Crystal & Space group & System & Functional & Remark & Result \\
\hline
PbCaHf2O6 & I-42m & - & r2SCAN & - & hole eff. mass (directional harmonic avg.) 1.313 m_0 \\
tungsten molybdenum oxide WMoO$_{6}$ & - & free-standing 2D crystal, strained -1% along both in-plane axes & r2SCAN & - & hole eff. mass (directional harmonic avg.) 1.154 m_0; ΔE vs. the undeformed cell 2.913 meV per atom; avg. in-plane σ$_{2D}$ (tension > 0) -2.405 N/m \\
In$_{2}$SeS & P-3m1, #164 & - & PBE & - & hole eff. mass (directional harmonic avg.) 0.187 m_0 \\
AlB$_{4}$N$_{3}$As$_{2}$ & Cm, #8 & under 1 GPa & rev-vdW-DF2 & - & hole eff. mass (directional harmonic avg.) 0.415 m_0 \\
sodium rubidium hydride NaRb$_{3}$H$_{4}$ & Pmmm, #47 & uniaxial strain ε = -0.5% along [010] & LDA & - & hole eff. mass (directional harmonic avg.) 0.631 m_0 \\
GaAlO3 & Cm & +1.5% uniaxial strain along [001] & PBEsol & - & hole eff. mass (directional harmonic avg.) 3.284 m_0; ΔE vs. the undeformed cell 1.577 meV per atom; stress along the uniaxial loading direction (positive for tension) 3.595 GPa \\
Ru$_{4}$GeSi$_{3}$ & R3, #146 & - & r2SCAN & doubtful: the gap is so narrow that the bands may be inverted & hole eff. mass (directional harmonic avg.) 1.415 m_0 \\
Y$_{2}$SiGeO$_{7}$ & Cm, #8 & - & PBEsol & - & hole eff. mass (directional harmonic avg.) 2.853 m_0 \\
Zn$_{2}$Hg$_{2}$S$_{3}$Se & R3m, #160 & - & PBE & doubtful: the gap is so narrow that the bands may be inverted & hole eff. mass (directional harmonic avg.) 0.101 m_0 \\
BaSrZrPbO$_{6}$ & Pmmm, #47 & - & PBE & doubtful & hole eff. mass (directional harmonic avg.) 1.187 m_0 \\
Ga4TeSe2S & R3m & -1.2% biaxial strain in the (0001) plane & PBE+D3(BJ) & - & hole eff. mass (directional harmonic avg.) 0.256 m_0; ΔE vs. the undeformed cell 2.598 meV per atom; average of the two in-plane principal stresses (tension taken as positive) -1.313 GPa \\
barium aluminum tantalum oxide Ba$_{2}$AlTaO$_{6}$ & P4/mmm, #123 & - & r2SCAN & doubtful & hole eff. mass (directional harmonic avg.) 1.449 m_0 \\